Computed values

Zn3CdS2Se2 (P-4m2, no. 115), P_S, 1-in-8 replacement by r²SCAN -> substitution energy 2.4 eV
AlIrV6 (Pm-3, no. 200), Ag_Ir, 1-in-4 replacement by PBEsol -> substitution energy 3.1 eV
TaLaBa2O6 (R-3, no. 148), Li_Ta, 1-in-4 replacement by r²SCAN -> substitution energy 13.5 eV
Al5InN4As2 (R3, no. 146), B_Al (site 2 of 3), 1-in-10 replacement by MACE-MPA-0 (machine-learned potential) -> substitution energy 2.6 eV